Task: estimate the HSE06 (relaxed in HSE06) result for self-localized holes in the peroxide configuration (q = +2) in an amorphous In-Zn-O network with 1 In to every 5 Zn (on atoms within a few Å of an O site at the top of the valence band, originally bonded to Zn at 1.90 Å, Zn at 1.98 Å, Zn at 1.98 Å, Zn at 2.18 Å, Zn at 2.29 Å, Fermi level at the conduction band minimum, against the perfect film) (remark: a learned potential made the glass; not checked against measurements, and a related check on crystals missed; one site in one model).
Answer: defect formation energy E^f[X^q] for q = +2 2.73 eV

Q: What does r²SCAN+rVV10//rev-vdW-DF2 give for Mo(CH3NCH2)(N(CH3)2)3 adsorbed on Mo(110) precovered with 14.3 Si per nm² (1.75 nm² cell) (remark: the same calculation in rev-vdW-DF2 missed its lab check on clean surfaces; an adsorbed state may be short-lived)?
A: The formation energy referenced to solid Mo and gas-phase CH4, NH3 and H2 is 7.42 eV and the shift in adsorption energy vs. the clean surface (positive if weaker) is 2.07 eV.

Q: What does rev-vdW-DF2 give for CHC* on Si-terminated t-MoSi2(112) (remark: this method missed its lab check)?
A: The formation energy ΔEf with respect to gaseous CH4 and H2 is 2.46 eV.

Q: What does HISS give for interstitial molecular N2 in amorphous In-Ga-Zn-O with In:Ga:Zn of 2:1:2 (at a site beside a void where it rests at charge 0 as an N2 molecule, with N bonded to no metal, and N bonded to no metal, Fermi level at the conduction band minimum, against N2 gas) (remark: a learned potential made the glass; not checked against measurements; without dispersion; one site in one model)?
A: The defect formation energy E^f[X^q] for q = 0 is 1.15 eV.

Task: estimate the r²SCAN+rVV10//rev-vdW-DF2 result for Ni(CH2CHCH2)Cp adsorbed on Ni(111) (remark: the same calculation in rev-vdW-DF2 missed its lab check).
Answer: formation energy (against Ni(CH2CHCH2)Cp(g)) -1.18 eV and E_f [reference phases: Ni(s), CH4(g), H2(g)] 9.72 eV

Q: What does optB88-vdW//rev-vdW-DF2 give for SiHF on Si-precovered (17.6 nm⁻²), Si-terminated C54-TiSi2(111) (1.36 nm² cell) (remark: the same calculation in rev-vdW-DF2 missed its lab check on clean surfaces; the surface itself rearranges; the layer rearranges into a lower form than its reference; the layer has a lower arrangement that the search missed; the search may have missed a lower arrangement of the layer)?
A: The reaction energy to form it from the gases HF, SiH4 and H2 is -2.16 eV and the shift in adsorption energy vs. the clean surface (positive if weaker) is -0.60 eV.

Q: What does optB88-vdW//rev-vdW-DF2 give for adsorbed CHCHCHCHCHCH on Cu(111) (remark: the same calculation in rev-vdW-DF2 missed its lab check)?
A: The formation energy ΔEf with respect to gaseous CH4 and H2 is 7.80 eV.

Task: estimate the HSE06 (relaxed in HSE06) result for interstitial H in amorphous Ga-Zn oxide (Ga:Zn = 2:1) (mean over sites, Fermi level at the conduction band minimum, against ½H2) (remark: a learned potential made the glass; not checked against measurements).
Answer: defect formation energy E^f[X^q] for q = +1 -0.03 eV, defect formation energy E^f[X^q] for q = -1 0.26 eV and formation energy E_form at net charge -1, using only hydride-type structures at net charge -1 0.49 eV

Q: What does RPBE//rev-vdW-DF2 give for CHCHCHC on Si-terminated NbSi2(10-12) (remark: the same calculation in rev-vdW-DF2 missed its lab check)?
A: The formation energy ΔEf with respect to gaseous CH4 and H2 is 5.13 eV.

Task: estimate the r²SCAN result for V_Ge near the fully strained Si0.5Ge0.5/Si(001) heterointerface (3.5 Å into the Si0.5Ge0.5 from interface 1, at a site bonded to 2 Ge + 2 Si, Fermi level at the VBM of Si0.5Ge0.5, against Ge) (remark: one site in one model; not checked against measurements).
Answer: E^f (q = -1) 3.19 eV and E^f (q = -2) 3.39 eV

Q: What does optB88-vdW//rev-vdW-DF2 give for incoming Si atom adsorbed on Ir(111) with 7.8 Si per nm² already on the surface (1.03 nm² cell) (remark: the same calculation in rev-vdW-DF2 missed its lab check on clean surfaces)?
A: The formation energy ΔEf with respect to gaseous SiH4 and H2 is -0.57 eV and the shift in adsorption energy vs. the clean surface (positive if weaker) is 0.91 eV.

Q: What does HISS give for an O vacancy holding one H in amorphous In-Ga oxide (In:Ga = 1:1) (mean over sites, Fermi level at the conduction band minimum, against ½O2 and ½H2) (remark: a learned potential made the glass; not checked against measurements)?
A: The defect formation energy E^f[X^q] for q = +1 is 3.88 eV.

Q: What does r²SCAN+rVV10//rev-vdW-DF2 give for CN on N-precovered Ru(0001) (5.9 N/nm²) (1.02 nm² cell) (remark: the same calculation in rev-vdW-DF2 missed its lab check on clean surfaces)?
A: The reaction energy to form it from the gases CH4, NH3 and H2 is 2.51 eV and the shift in adsorption energy vs. the clean surface (positive if weaker) is 0.70 eV.

Q: What does rev-vdW-DF2 give for WO((CH3)3CN)/W(110) (remark: this method missed its lab check)?
A: The formation energy (reference states: W(s), CH4(g), NH3(g), H2O(g), H2(g)) is 0.49 eV.

Task: estimate the HISS result for O_i in low-density a-InGaZnO4 (ρ = 4.75 g/cm³) (at a site where it rests at charge 0 as a peroxide ion, with O bonded to In at 2.17 Å, In at 2.25 Å, and O bonded to Zn at 2.09 Å, In at 2.16 Å, Fermi level at the conduction band minimum, against ½O2) (remark: a learned potential made the glass; not checked against measurements, and a related check on crystals missed; a single hole may be bound too weakly; one site in one model; includes a lasting rearrangement of the glass).
Answer: defect formation energy E^f[X^q] for q = -1 -0.29 eV

Task: estimate the rev-vdW-DF2 result for CCHCHCHC adsorbed on Pt(111) (remark: this method missed its lab check).
Answer: formation energy ΔEf with respect to gaseous CH4 and H2 4.95 eV